Simulation summary

## added Mo atom in a-Y2Si2O7, charge state q = +4, electron chemical potential at midgap, average over the cells' most stable sites
r²SCAN results
remark: not checked against measurements; a learned potential made the glass
E_sol (ref. bulk Mo): 3.43 eV
dissolution energy with respect to a free Mo atom: -2.19 eV

## an extra Ge atom in amorphous sp²-bonded BN, charge +1, Fermi level at mid-gap, mean over cells' lowest sites
HSE06 on r²SCAN geometries results
remark: not checked against measurements; the glass is a bond-switching model; the guest binds to a flaw of the glass in some cells; the glass settled further in some cells
dissolution energy with respect to a free Ge atom: -3.11 eV

## Ni3Si (Pm-3m, #221), potassium substituting for silicon, Δμi ≤ 0 and vacancy E_f ≥ 0 as the only bounds on the rich limits, no limits from other compounds
r²SCAN results
remark: not checked against measurements
defect formation energy of dissolved K, Ni-rich chemical potentials, bulk K reference: 5.15 eV
defect formation energy of dissolved K, Si-rich chemical potentials, bulk K reference: 6.89 eV

## added Nb atom in a-Ta50N32O18, seeded in the largest open-volume sites and relaxed, site-averaged
r²SCAN results
remark: not checked against measurements; a learned potential made the glass; the glass settled further at some sites
E_sol (ref. bulk Nb): 0.43 eV

## TaN (P-6m2, #187), scandium substituting for tantalum
r²SCAN results
remark: not checked against measurements
Sc impurity formation energy, referenced to bulk Sc and bulk Ta: -0.07 eV

## an extra Y atom in amorphous Ti35Al15N50, relaxed from the largest voids, mean over sites
RPBE on r²SCAN geometries results
remark: not checked against measurements; a learned potential made the glass; the glass settled further at some sites
E_sol (ref. bulk Y): -0.93 eV

## added Mo atom in a-Y2O3, charge state q = +5, electron chemical potential at midgap, average over the cells' most stable sites
r²SCAN results
remark: not checked against measurements; a learned potential made the glass; the glass settled further in some cells
E_sol (ref. bulk Mo): 1.63 eV
dissolution energy with respect to a free Mo atom: -3.99 eV

## TiB2 (P6/mmm), Fe on B's site
optB86b-vdW on r²SCAN geometries results
remark: not checked against measurements; may not be converged with the cell's size
Fe impurity formation energy, referenced to bulk Fe and bulk B: 4.77 eV

## Pd2Si (P-62m), Al on Si's site, the lowest of the inequivalent sites, rich limits set by the pure elements or spontaneous vacancies, ignoring other compounds
optB86b-vdW on r²SCAN geometries results
remark: not checked against measurements
defect formation energy of dissolved Al, Pd-rich chemical potentials, bulk Al reference: -2.47 eV
defect formation energy of dissolved Al, Si-rich chemical potentials, bulk Al reference: -0.45 eV

## NbSi2 (P6222, #180), molybdenum substituting for silicon
optB86b-vdW on r²SCAN geometries results
remark: not checked against measurements
Mo impurity formation energy, referenced to bulk Mo and bulk Si: 2.38 eV

## extra Ti atom in organosilicate glass (SiCOH) with one methyl group to each Si, charge state q = +1, electron chemical potential at midgap, average over the cells' most stable sites
r²SCAN+rVV10 on r²SCAN geometries results
remark: not checked against measurements; the glass is a bond-switching model
E_sol (ref. bulk Ti): 1.54 eV
dissolution energy with respect to a free Ti atom: -3.33 eV

## Ti3SiC2 (P63/mmc, #194), tin substituting for carbon
PBEsol on r²SCAN geometries results
remark: not checked against measurements
heat of solution of tin (references: bulk Sn, diamond-phase carbon): 7.13 eV

## V2N (P-31m, #162), beryllium substituting for vanadium
PBEsol on r²SCAN geometries results
remark: not checked against measurements
Be impurity formation energy, referenced to bulk Be and bulk V: 1.84 eV

## an extra Mo atom in amorphous SiO2 of ordinary density, built by bond switching, charge +1, Fermi level at mid-gap, mean over cells' lowest sites
DD-PBE0 on r²SCAN geometries results
remark: not checked against measurements; the glass is a bond-switching model
dissolution energy with respect to a free Mo atom: -1.93 eV

## added V atom in a-W36Si14N50, seeded in the largest open-volume sites and relaxed, site-averaged
PBEsol on r²SCAN geometries results
remark: not checked against measurements; a learned potential made the glass; the glass settled further at some sites
E_sol (ref. bulk V): -0.81 eV

## MoN (Pnma), interstitial Mg
RPBE on r²SCAN geometries results
remark: not checked against measurements; the perfect host can distort, which makes this less sure
dissolution energy of Mg, referenced to bulk Mg: 6.68 eV

## Ta4N5 (I4/m), Ca on Ta's site
PBEsol on r²SCAN geometries results
remark: not checked against measurements
Ca impurity formation energy, referenced to bulk Ca and bulk Ta: 0.96 eV

## WN (Pm-3m, #221), scandium substituting for tungsten
optB86b-vdW on r²SCAN geometries results
remark: not checked against measurements
Sc impurity formation energy, referenced to bulk Sc and bulk W: -0.74 eV

## AlMo3 (Pm-3n, #223), zirconium substituting for aluminum, Δμi ≤ 0 and vacancy E_f ≥ 0 as the only bounds on the rich limits, no limits from other compounds
PBEsol on r²SCAN geometries results
remark: not checked against measurements
defect formation energy of dissolved Zr, Mo-rich chemical potentials, bulk Zr reference: 1.01 eV
defect formation energy of dissolved Zr, Al-rich chemical potentials, bulk Zr reference: 1.97 eV

## TiC (Fm-3m, #225), tin substituting for titanium, Δμi ≤ 0 and vacancy E_f ≥ 0 as the only bounds on the rich limits, no limits from other compounds
RPBE on r²SCAN geometries results
remark: not checked against measurements
defect formation energy of dissolved Sn, Ti-rich chemical potentials, bulk Sn reference: 5.11 eV
defect formation energy of dissolved Sn, C-rich chemical potentials, bulk Sn reference: 4.61 eV

## Al3Ti (I4/mmm, #139), I bound to the Ti vacancy, I with 3 Ti and 9 Al neighbors, one Al leaving its site to form the antisite Al_Ti, incl. vacancy formation, μ_I from I2(g), μ_Ti from pure Ti
RPBE on rescaled r²SCAN geometries results
remark: not checked against measurements
solution energy without ZPE correction: 4.58 eV
E_sol incl. r2SCAN ZPE: 4.60 eV

## IrSi (Pnma, #62), I bound to the Si vacancy, I neighboring 6 Ir and 4 Si, vacancy creation included, reference states: I2(g) for added I, elemental silicon for removed Si
r²SCAN+rVV10 on rescaled r²SCAN geometries results
remark: not checked against measurements
solution energy without ZPE correction: 3.93 eV
E_sol incl. r2SCAN ZPE: 3.96 eV

## Mo2C (Pbcn), Re on Mo's site
PBEsol on r²SCAN geometries results
remark: not checked against measurements
Re impurity formation energy, referenced to bulk Re and bulk Mo: 0.55 eV

## Ta5N6 (P63/mcm, #193), titanium interstitial
PBEsol on r²SCAN geometries results
remark: not checked against measurements
dissolution energy of Ti, referenced to bulk Ti: -0.70 eV

## Al2Cu (I4/mcm, #140), potassium substituting for aluminum
r²SCAN results
remark: not checked against measurements
K impurity formation energy, referenced to bulk K and bulk Al: 2.69 eV

## ZrB2 (P6/mmm, #191), cadmium substituting for zirconium, Δμi ≤ 0 and vacancy E_f ≥ 0 as the only bounds on the rich limits, no limits from other compounds
r²SCAN results
remark: not checked against measurements; may not be converged with the cell's size
defect formation energy of dissolved Cd, Zr-rich chemical potentials, bulk Cd reference: 5.59 eV
defect formation energy of dissolved Cd, B-rich chemical potentials, bulk Cd reference: 2.40 eV

## MoP (P-6m2, #187), boron interstitial, most stable position, B coordination: 3 P + 6 Mo, B precursor: B2H6, by-product: H2
PBEsol on rescaled r²SCAN geometries results
remark: not checked against measurements
solution energy without ZPE correction: 2.36 eV
E_sol incl. r2SCAN ZPE: 2.02 eV

## RuSi (Pm-3m, #221), iridium substituting for ruthenium
optB86b-vdW on r²SCAN geometries results
remark: not checked against measurements
Ir impurity formation energy, referenced to bulk Ir and bulk Ru: 0.48 eV

## added Ti atom in a-LaAlO3, charge state q = +3, electron chemical potential at midgap, average over the cells' most stable sites
r²SCAN results
remark: not checked against measurements; a learned potential made the glass
E_sol (ref. bulk Ti): -3.01 eV
dissolution energy with respect to a free Ti atom: -7.66 eV

## added Co atom in a-MgSiO3, charge state q = +2, electron chemical potential at midgap, average over the cells' most stable sites
r²SCAN+rVV10 on r²SCAN geometries results
remark: not checked against measurements; a learned potential made the glass; the glass settled further in some cells
E_sol (ref. bulk Co): 1.49 eV
dissolution energy with respect to a free Co atom: -3.40 eV

## Al3Ni2 (P-3m1, #164), titanium substituting for aluminum, lowest-energy inequivalent site, rich limits bounded by the elemental phases or spontaneous vacancy formation, competing compounds not considered
optB86b-vdW on r²SCAN geometries results
remark: not checked against measurements
defect formation energy of dissolved Ti, Ni-rich chemical potentials, bulk Ti reference: -0.34 eV
defect formation energy of dissolved Ti, Al-rich chemical potentials, bulk Ti reference: 0.69 eV

## NiSi2 (Fm-3m, #225), chromium substituting for nickel, Δμi ≤ 0 and vacancy E_f ≥ 0 as the only bounds on the rich limits, no limits from other compounds
PBEsol on r²SCAN geometries results
remark: not checked against measurements
defect formation energy of dissolved Cr, Ni-rich chemical potentials, bulk Cr reference: 0.60 eV
defect formation energy of dissolved Cr, Si-rich chemical potentials, bulk Cr reference: -0.75 eV